DFT results

SrYPd<sub>6</sub> in No. 225 / r²SCAN / formation energy -0.61 eV per atom
K<sub>2</sub>MgCoF<sub>6</sub> in No. 225 / r²SCAN / formation energy -3.10 eV per atom